DFT results

CmSbSe (P4/nmm); r²SCAN+rVV10; mean Bader volume per curium atom 20.4 Å^3; average Bader volume per Sb atom 28.1 Å^3; average Bader volume per Se atom 29.3 Å^3
Mg7Zn (I4/mmm); DFT-r2SCAN; average Bader volume per Mg atom 17.6 Å^3; average Bader volume per Zn atom 46.8 Å^3
La3Pd6Ag2 (Im-3m); DFT-r2SCAN; average Bader volume per La atom 25.2 Å^3; average Bader volume per Pd atom 18.8 Å^3; average Bader volume per Ag atom 21.8 Å^3
Rb2TiSi6O15 (Cc); DFT-r2SCAN; average Bader volume per Rb atom 27.6 Å^3; average Bader volume per Ti atom 6.7 Å^3; average Bader volume per Si atom 2.7 Å^3; average Bader volume per O atom 17.3 Å^3